Computed values

tetragonal HfTa$_3$In$_8$ intermetallic (I4/mmm, no. 139) / r²SCAN+SOC (remark: doubtful) / mixing energy relative to HfIn$_2$ and TaIn$_2$ in the P4/mmm structure -3.591 meV per atom